Computed values

crystal & symmetry & system & theory & remark & A_iso(⁶⁹Ga) [MHz] & dipolar hyperfine coupling T(⁶⁹Ga) (A∥ = A_iso + 2T) [MHz] \\
\hline
wurtzite GaN & P63mc & Al on Ga's site next to interstitial F, charge 0, spin 1/2, about Cs symmetry, nucleus: Ga with 4 N at 1.88 to 1.95 Å, 1.88 Å from the atom with the most spin & HSE06 & this charge is never the stable one; the isotropic part lacks core polarization & -106 & 1.54 \\